Calculated properties

With PBEsol ΔSCF on r²SCAN+rVV10 geometries, we obtain for a surface Si atom (bonded to 4 Ni and Si, and to Br of the adsorbate; 0.1 Å above the adsorbate-free surface's top heavy atom) beside reacted HBr (split into Br (on Si) and H (on Si)) on bare NiSi (010) substrate (Pnma axes, b < a, c) (surface coverage 0.89 nm⁻²) (remark: its lab check passed, but had no case like this; the thin slab distorts; the surface is metastable, as it has a lower form; other products may be lower) a Si 2p3/2 binding energy (referenced to the Fermi level, calibrated to one measured line) of 99.93 eV and a binding energy offset of the silicon 2p3/2 photoemission peak from the substrate's own peak of 0.17 eV.

With HSE06, we obtain for low-density amorphous InGaZnO$_4$ (4.75 g/cm³) with one O atom replaced by F (original O coordination: 1 Ga at 1.88 Å, 1 Zn at 2.01 Å, 2 In at 2.26 and 2.45 Å, electron chemical potential at the CBM, referred to half a molecule each of F$_2$ and O$_2$) (remark: a learned potential made the glass; not checked against measurements; one site in one model) an energy required to form the defect in charge state +1 of -0.64 eV and an energy required to form the defect in charge state -1 of -0.56 eV.

With HSE06 on r²SCAN geometries, we obtain for an O atom (bonded to 1 In, 1 Ga and 1 Zn; 2.91 Å from the defect) at interstitial H (charge -1; as a hydroxyl; nearest metals Zn at 2.6 Å, Zn at 2.6 Å, Ga at 2.6 Å, Ga at 2.6 Å and In at 2.9 Å) in In-Ga-Zn oxide (amorphous, 1:1:2 metal atomic ratio) (remark: such values missed their lab check; a learned potential made the glass; metals trap two of the electrons, and in HSE06 such forms are almost never as stable as charge +1; includes a lasting rearrangement of the glass) a ¹⁷O quadrupolar coupling constant C_Q of 4.78 MHz.

Calculations on the TiSi$_2$(131) surface step SiH$_2$I(ad) → SiH$_2$(ad) + I(ad) (Strukturbericht C54, Si/Ti-terminated, cell edges a < b < c) with r²SCAN+rVV10//rev-vdW-DF2 (remark: the same calculation in rev-vdW-DF2 missed its lab check; no saddle was found on the path) yield an E$_{max}$(proposed path) − E(adsorbed reactant) of 0.00 eV.

With r²SCAN+rVV10//rev-vdW-DF2, we obtain for Mo(N(CH3)2)4 adsorbed on Si-terminated tetragonal MoSi2(112) precovered with 3.6 N(CH3)2 per nm² (simulation cell of 1.65 nm² in the surface plane) (remark: the same calculation in rev-vdW-DF2 missed its lab check on clean surfaces) an adsorption energy (negative values indicate binding) of -0.81 eV.

Calculations on a random distribution of palladium vacancies in Pd$_2$Al$_3$ [P$\bar{3}$m1] (defect-to-lattice-site ratio 6.0:100, corresponding to 15% of the palladium positions) with PBEsol yield a density of 5.65 g/cc and a ΔV/V$_0$ vs. the defect-free crystal with equal site count (uncertainty ≥ 0.5 percentage points) of -2.5 %.

With r²SCAN with HSE06 band edges, we obtain for Rh on the Al site ($\mathrm{Rh_{Al}}$) in α-Al$_2$O$_3$ (remark: less sure for a partly filled d or f shell; the host's gap may be too narrow) a (+/0) defect level above the top of the valence band of 1.95 eV, a (+/0) defect level below the bottom of the conduction band of 6.16 eV, a (0/-) defect level above the top of the valence band of 5.58 eV, a (0/-) defect level below the bottom of the conduction band of 2.53 eV, a (-/2-) defect level above the top of the valence band of 6.33 eV and a (-/2-) defect level below the bottom of the conduction band of 1.78 eV.

Calculations on near-interfacial H_i defect in an a-HfO$_2$/a-In$_3$GaZn$_2$O$_8$ stack (0.8 Å deep in the amorphous In$_3$GaZn$_2$O$_8$ measured from interface #2, number of bonds: 1 to O for charge +1 e, 1 to In for charge -1 e) with HSE06 (remark: one site in one model) yield a net spin magnetic moment in charge state -1 of 0.00 μB, a length of the shortest bond formed by the H atom, with In, charge state -1 of 1.788 angstrom and an atomic charge of H in the intrinsic atomic orbital basis, charge state -1 of -0.24 e.